{"compound": "Si0.5Ge0.5(100)-(2×1), with one H on each dimer atom, then modified (added HF: 2.4 per nm²)", "system": "recoil ejection of GeH2 from the surface, kick along the outward normal to the group GeH2 as a whole, which has 1 Ge-Si and 1 Ge-Ge bonds to the surface and whose Ge lies 2.98 Å below the highest atom, 1.22 nm² cell at 0 K, one trajectory after a recoil of 5.64 eV", "method": "r²SCAN molecular dynamics", "Δz(GeH2, t = 323.8 fs) [Å]": 3.51}